compound & symmetry & case & measured & theory & theoretical band gap [eV] \\
\hline
Mg2Cd3S3Se2 & Imm2 & -0.5% uniaxial strain along [001] & - & PBEsol+D3(BJ) & 1.42 \\
orthorhombic ordered Cu₃Si₀.₅Ge₀.₅ & Pmm2 & - & - & DFT-PBEsol & 0.00 \\
monoclinic K₂AgAuO₂ & C2/m & - & - & DSH & 4.06 \\
cubic tricopper nitride & Pm3̄m & - & band gap 1.75 eV & r²SCAN-L & 0.31 \\